{"formula": "(41-53) twin boundary of WC-structured TaN", "xc": "r²SCAN", "remark": "not checked against measurements", "single-crystal cleavage work parallel to the boundary planes [J m-2]": 6.71}